Computed values

GGA-PBEsol predicts that La2TiInO6 (lanthanum titanium indium oxide) (P4/mmm) has a V/N of 13.0 A^3/atom.